B3 MgSe | DFT-HSE06 | theoretical smallest direct gap 3.638 eV | median energy of the optical transitions 7.360 eV; vs measured: band gap 4.0 eV (zincblende)
orthorhombic CsPbBr3 [Pnma, No. 62] | DFT-HSE06 | theoretical smallest direct gap 3.898 eV
SO3 [P2_1/c, No. 14], under biaxial strain of +1% in the (001) plane | HSE06+D3(BJ) | theoretical smallest direct gap 7.555 eV | median energy of the optical transitions 13.14 eV
SbF3 [P6_3/mmc, No. 194] | DFT-HSE06 | theoretical smallest direct gap 5.551 eV | median energy of the optical transitions 8.193 eV
Mg3CdZn2Te6 [Cm] | DFT-HSE06 | theoretical smallest direct gap 2.437 eV
BiZnPTe [R-3m, No. 166], keeping the YZnPTe lattice | SCAN+rVV10 | theoretical smallest direct gap 0.486 eV
InGa3Te2Se2 [Cm, No. 8], -2% strain applied along the [010] axis | rev-vdW-DF2 (remark: doubtful: the gap is so narrow that the bands may be crossed or inverted) | theoretical smallest direct gap 0.194 eV
TlGeS3 [P-31m, No. 162] | Hartree-Fock | theoretical smallest direct gap 7.336 eV
NaBeAs [P6_3/mmc, No. 194], (10-10) biaxial strain, ε∥ = +2%, ε⊥ = 0 | DFT-HSE06 | theoretical smallest direct gap 1.978 eV
SrHOCl [P6_3mc, No. 186], under biaxial strain of +0.75% in the (11-20) plane | DFT-r2SCAN | theoretical smallest direct gap 5.668 eV
W2SSe2Te [P3m1, No. 156] | GW (G0W0 from r2SCAN) | theoretical smallest direct gap 1.373 eV
Ba4Zn2PNAs2 [Pm, No. 6], under biaxial strain of -1.5% in the (001) plane | mBJ | theoretical smallest direct gap 1.088 eV
LaCuCdAs2 [P3m1, No. 156] | rSCAN | theoretical smallest direct gap 0.965 eV
Tl2NbO3F [I4mm], -1.5% uniaxial strain along [100], other dimensions held | M06-2X | theoretical smallest direct gap 6.431 eV
Pb3S2Se [C2/c, No. 15] | DFT-HSE06 | theoretical smallest direct gap 0.743 eV
PbGeAs2 [I-42d, No. 122] | PBE0 (remark: doubtful: the run may have ended in a false, metastable or unconverged electronic or spin state) | theoretical smallest direct gap 0.230 eV
CS2 [Cmce, No. 64] | mTASK | theoretical smallest direct gap 4.487 eV
RbBaHgBi [F-43m] | DFT-r2SCAN | theoretical smallest direct gap 1.278 eV
SrSiO3 [Pm-3m], -1% biaxial strain in the (001) plane | rSCAN | theoretical smallest direct gap 4.507 eV
Ge4SPoTe2 [Fmm2, No. 42], under biaxial strain of +2.4% in the (001) plane | DFT-HSE06 | theoretical smallest direct gap 0.616 eV | energy relative to the unstrained cell 7.580 meV/atom | mean in-plane stress, positive in tension 1.779 GPa
CsZnP [P-6m2, No. 187], -2.4% strain applied along the [1-100] axis | PBEsol+D3(BJ) | theoretical smallest direct gap 0.825 eV
BaTiO3 [Amm2, No. 38] | HISS+SOC | theoretical smallest direct gap 5.067 eV; vs measured: BaTiO3 (tetragonal, P4mm): smallest direct gap 3.13 eV (single crystal, 298 K, from k^2 extrapolation, optical absorption edge)
Rb2Li4Ac2BiSb3 [Cm] | DFT-r2SCAN | theoretical smallest direct gap 1.103 eV
C4H5NO3 [P2_12_12_1, No. 19], at 1 GPa | GW (G0W0 from r2SCAN) | theoretical smallest direct gap 7.368 eV